Computed values

- freestanding (111)-oriented monoclinic HfO₂ (P21/c) thin film with a thickness of 5 cation layers, after adsorption of 1 NH₃ per 49 Å² on each of the two surfaces: r2SCAN+rVV10 (remark: not checked against measurements) interlayer spacing between cation layers 1 and 2 (numbered from the surface, averaged over both faces) 2.809 Å, interlayer spacing between cation layers 2 and 3 (numbered from the surface, averaged over both faces) 2.818 Å
- GeO2 on Ge(110), model's only Ge atom bonded to three O and one H in the amorphous GeO2 in a stack: PBEsol on HSE06 geometries (remark: atoms' shifts narrowly missed their lab check; one small model of the interface; includes this model's interface dipole) initial-state Ge 2p binding-energy shift (relative to the mean line inside the Ge) -0.25 eV
- gas-phase reaction Ti(NMe2)3(OSiH3) → Ti(NMe2)3 + OSiH3: r2SCAN-D4//PBE0-D3(BJ) (remark: not checked against measurements) bond dissociation enthalpy, ΔH_298 518.4 kJ mol⁻¹
- HfCl₄/IrO₂(110), clean surface, coverage 0.83 per nm², reacted: split into HfCl3 (on Ir and O) and Cl (on Ir), 1 Hf-Cl bond opened: r2SCAN+rVV10 (remark: this method missed its lab check; the thin slab distorts; other products may be lower) E_ads for reactive adsorption from the gas phase (negative if exothermic) -5.91 eV
- H-transfer step from adsorbed SiH₂Cl to the Ir(111) surface, SiH₂Cl* → SiHCl* + H*: rev-vdW-DF2 (remark: not checked against measurements) reaction energy with each species adsorbed separately -0.94 eV
- tetragonal AlCuPt₂ (space group P4/mmm): RPBE + Boltzmann transport with electron-phonon scattering (remark: the same calculation in r2SCAN missed its lab check on Hall coefficients for a constant mean free path) ordinary Hall effect (OHE) coefficient in a weak a-axis magnetic field at 295 K (negative for electrons) 4.20 ×10⁻¹⁰ m³/C, low-field ordinary Hall coeff. (295 K, B ∥ c, n-type negative) 11.3 ×10⁻¹⁰ m³/C, directional mean of the ordinary Hall coefficient for ω_cτ ≪ 1 at 295 K (R_H < 0 for electrons) 6.57 ×10⁻¹⁰ m³/C, phonon-limited Hall mobility at 295 K from direction-averaged transport coefficients 52 cm² V⁻¹ s⁻¹
- a free-standing (101) film of 8 cation layers cut from non-polar orthorhombic (Pbcn) Hf0.5Zr0.5O2, indexed on a 4.9 × 5.7 × 5.2 Å cell, Hf and Zr in alternate planes, bare: r2SCAN+rVV10 (remark: not checked against measurements; it may have no barrier to the lower form; only metastable) d_1,2 (cation layers numbered from the higher-E_vac surface) 1.194 Å, d_2,3 (cation layers numbered from the higher-E_vac surface) 2.136 Å, d_3,4 (cation layers numbered from the higher-E_vac surface) 1.598 Å, d_4,5 (cation layers numbered from the higher-E_vac surface) 1.941 Å, d_5,6 (cation layers numbered from the higher-E_vac surface) 1.629 Å, d_6,7 (cation layers numbered from the higher-E_vac surface) 2.156 Å
- InGaZnO₄ (amorphous, low density, 5.53 g/cm³), Ga atom (bonded to 4 O; 3.60 Å from the defect) at an O vacancy holding one H (charge +1; as H on metal; the missing O was bonded to 1 In, 1 Ga and 2 Zn; nearest metals Ga at 1.9 Å, Zn at 2.0 Å, In at 2.3 Å, Zn at 2.6 Å and Ga at 3.5 Å): HSE06 on r2SCAN geometries (remark: such values missed their lab check; a learned potential made the glass) quadrupole interaction constant C_Q of the ⁷¹Ga nucleus 15.5 MHz
- amorphous In-Ga-Zn oxide (In:Ga:Zn = 5:1:3), Zn atom (bonded to 4 O; 2.77 Å from the defect) at interstitial H (charge -1; as H on metal; nearest metals In at 2.0 Å, In at 2.1 Å, In at 2.3 Å, Zn at 2.8 Å and Ga at 3.4 Å): r2SCAN (remark: not checked against measurements; a learned potential made the glass; usually not the lowest form at this charge; without the cell's charged background, about 0.2 eV higher per unit of positive charge; with the core hole its sign may differ) initial-state ΔBE(Zn 1s) vs. the Zn mean in the defect-free film -0.10 eV, initial-state chemical shift of the Zn 1s XPS binding energy from the same atom's defect-free value 0.17 eV
- a-In-Zn-O (cation ratio In:Zn = 1:3), O atom (bonded to 4 Zn at 1.92 to 2.02 Å), quenched, defect-free, sample ID 1: HSE06 on r2SCAN geometries (remark: such values missed their lab check; a learned potential made the glass) NQCC C_Q for ¹⁷O 2.21 MHz
- clean α-Al₂O₃(0001), W atom (bonded to 4 N, and to 2 O of the surface) of intact adsorbed W(NtBu)2(NMe2)2, surface coverage 0.73 nm⁻²: r2SCAN on r2SCAN+rVV10 geometries ground-state partial charge on W from Bader analysis 2.49 e
- gaseous Pt(Me-amd)2, Me-amd: N,N'-dimethylacetamidinato: ωB97M-V//PBE0-D3(BJ) spin multiplicity of the lowest-energy spin state 1
- the reaction SiHOC(CH3)(CHC(CH3)(O))* → acac* + SiH* on Ru(0001), acac: acetylacetonate: r2SCAN+rVV10//rev-vdW-DF2 (remark: not checked against measurements) reaction energy with each species adsorbed separately -0.07 eV
- low quartz (silica), Zr_Si defect, charge -1, spin 1/2, about C2 symmetry, nucleus: O with 2 Si at 1.61 to 1.62 Å, 3.52 Å from the atom with the most spin, mean of 2 alike: HSE06 (remark: a lower, rearranged state exists) isotropic hyperfine parameter a for ¹⁷O -10.4 MHz, b(¹⁷O) in A∥ = a + 2b -0.58 MHz, ¹⁷O C_Q -5.51 MHz, quadrupolar asymmetry parameter η_Q 0.20, Voronoi atomic spin population ρ 0.016 electrons, spin-up minus spin-down s occupation in the atom's PAW sphere 0.001 electrons
- P at the Ir(111)‖3C-SiC(111) coincidence interface, SiC being Si-terminated, Γ = 1/0.77 atoms/nm², 4:3 interface supercell, twisted by 30°, SiC lattice strained 1.9% and 1.9%: r2SCAN (remark: this method missed its lab check; an idealized interface, with no sites tried inside the SiC; the conductor would break within itself first) change in ideal work of separation per segregant atom, Rice-Wang thermodynamic model, segregant on the Ir fracture surface (negative if embrittling) -2.13 eV, ΔW_sep per unit area, solute staying with the Ir slab on separation -0.44 J/m2
- the gas-phase dissociation GeCl3(NHMe)⁺ → GeCl2(NHMe)⁺ + Cl: ωB97M-V//ωB97X-D3(BJ) (remark: not checked against measurements) D(0 K) 2.27 eV
- two H trapped at one O vacancy in amorphous Ga–Zn–O with an Ga:Zn cation ratio of 5:1: DD-PBE0 (remark: a learned potential made the glass; not checked against measurements) standard deviation over vacancy sites of the energy change per H on trapping H from H₂ gas, charge 0 for the empty and 0 for the filled vacancy, Fermi level at the conduction band minimum (CBM) 0.31 eV, standard deviation over vacancy sites of the energy change per H on trapping H from H₂ gas, charge +2 for the empty and 0 for the filled vacancy, Fermi level at the conduction band minimum (CBM) 0.34 eV
- manganese at the Σ27 (115)[11̄0] symmetric tilt boundary in face-centered cubic copper, 1.00 nm² per solute atom: r2SCAN (remark: only its sign was checked against measurements) Rice-Wang change in cleavage work per impurity atom (negative when embrittling), impurity at its minimum-energy site on either cleaved surface 0.03 eV, change in work of separation per unit area (solute at its most stable site on either fracture surface) 0.00 J/m2
- bare Ag(111), ordered monolayer of the phosphonic acid C12H27O3P (R-PO(OH)2 → RPO3H* + ½ H2, R = dodecyl): optB88-vdW on rev-vdW-DF2 geometries (remark: this kind of calculation missed its lab check) surface coverage that minimizes the energy per molecule (out of 3.47, 3.97 and 4.63) 3.97 molecules/nm²
- a-InGaZnO (In:Ga:Zn = 2:1:1), In atom (bonded to 4 O and 1 H; to 5 O without the defect; 1.94 Å from the defect) at an O vacancy holding one H (charge +1; as H on metal; the missing O was bonded to 3 In and 1 Zn; nearest metals Zn at 1.9 Å, In at 2.1 Å, In at 2.5 Å, In at 2.6 Å and Zn at 3.5 Å): LAK on r2SCAN geometries (remark: such values missed their lab check, which had only other elements; a learned potential made the glass) ¹¹⁵In NMR quadrupolar coupling parameter C_Q 213 MHz
- isolated system of one neutral xenon atom and one neutral gold atom, lowest electronic state found, head-on collision, vs. center-of-mass energy: scalar-relativistic CCSD(T) (remark: not checked against measurements) distance of closest approach at 1 eV 2.329 Å, distance of closest approach at 3 eV 2.105 Å, distance of closest approach at 10 eV 1.838 Å, distance of closest approach at 30 eV 1.579 Å, distance of closest approach at 100 eV 1.292 Å, distance of closest approach at 300 eV 1.042 Å
- C2/m β-Ga₂O₃ as a free-standing (001) film of 6 cation layers, orientation referred to a 12.2 Å × 3.0 Å × 5.8 Å cell, 2×1 periodic cell, after adsorption of 4 H₂O per 37 Å² on each face: r2SCAN+rVV10 (remark: not checked against measurements; some molecules are loosely bound and turn easily; sensitive to the arrangement of H) size of the vacuum-level shift from one face to the other 0.00 eV, IP − IP_bare (each from the bulk valence band edge and averaged over both faces) -2.35 eV
- bare NiAl(110) surface, surface Al atom (bonded to 6 Ni and 3 Al, and to O of the adsorbate; 0.2 Å above the adsorbate-free surface's top heavy atom) beside intact adsorbed N2O, surface coverage 1.08 nm⁻²: PBEsol ΔSCF on r2SCAN+rVV10 geometries (remark: its lab check passed, but had no case like this; at best metastable, as a reacted form is lower) XPS chemical shift of Al 2p3/2 from the substrate component 0.23 eV
- the reaction PH2* → PH* + H* on Al-terminated θ-CuAl2(001): RPBE//rev-vdW-DF2 (remark: not checked against measurements) reaction energy with each species adsorbed separately -0.39 eV